First-principles data

tin selenide (SnSe), point defect Ag_{Sn} in a sheet, site fraction 1/18 by HSE (remark: doubtful) -> WF 4.49 eV
V2MoB4 (Immm), (100) face, 7.5 Å thick film by HSE12s -> WF 4.62 eV
KOsOCl4, atomically thin sheet by GGA-PBEsol -> mean density of states in a window of roughly ±0.4 eV centred on E_F 0.603 states/eV per atom, spin polarisation of the electronic states near the Fermi level -19.24 %, largest single-site spin moment (m_max) 0.278 μ_B
Mg2In9Ga (P4/mmm), point defect Sn_{Mg}, site fraction 1/4 by v2-sregTM -> mean density of states in a window of roughly ±0.4 eV centred on E_F 0.434 states/eV per atom
Ti2CuAl3 (P63/mmc) by GGA-PBEsol -> mean density of states in a window of roughly ±0.4 eV centred on E_F 0.819 states/eV per atom, spin polarisation of the electronic states near the Fermi level -6.06 %, Hill shear modulus 94.23 GPa, Young's modulus E in the Hill approximation 226.2 GPa, elastic stiffness c11 255.0 GPa, elastic stiffness c12 53.56 GPa
tellurium tetrabromide (TeBr4) (P-1), neutral point defect Te_{i}, supercell size: 30 atoms, chemical potential limit: Br-rich by PBEsol+D3(BJ) (remark: doubtful: it includes the strain energy of another functional's geometry) -> E_f 3.96 eV
Ba3Mg4La (P4/mmm), (110) surface, 5.9 Å film by HSEsol -> mean density of states in a window of roughly ±0.2 eV centred on E_F 1.049 states/eV per atom
ZrPt2S2Se4 (Cm), atomically thin sheet, 1L by sX-LDA (remark: doubtful) -> electron affinity 4.98 eV
CaMg2AsSb (P3m1), (11-20) face, 9.0 Å thick film by CHGNet 0.3.0 (machine-learned potential) -> surface energy per unit area 0.35 J m⁻²
LaPdIn2 (Cmcm), (001) surface, 7.5 Å film by GGA-PBEsol -> surface energy per unit area 1.19 J m⁻²
MgPt2Ga (P63/mmc) by r²SCAN -> mean density of states in a window of roughly ±0.4 eV centred on E_F 0.368 states/eV per atom
Ba2SrPd9 (C2/m) by r²SCAN+SOC (remark: doubtful: the average over energy may be far from the value at the Fermi level itself, and can even change the other way) -> mean density of states in a window of roughly ±0.4 eV centred on E_F 0.647 states/eV per atom
NbWTe4 (Cm) by r²SCAN+rVV10 -> theoretical electronic band gap 0.00 eV
irarsite (IrAsS) (P213) by r²SCAN -> formation energy per atom -0.71 eV atom⁻¹
Nb10Si7 (P-31m) by mBEEF -> mean density of states in a window of roughly ±0.4 eV centred on E_F 0.471 states/eV per atom
Ni6BSi2 (P31m), neutral B-on-Ni antisite (12-fold site), 27-atom cell by vdW-DF3-opt2 -> mean density of states in a window of roughly ±0.4 eV centred on E_F 0.318 states/eV per atom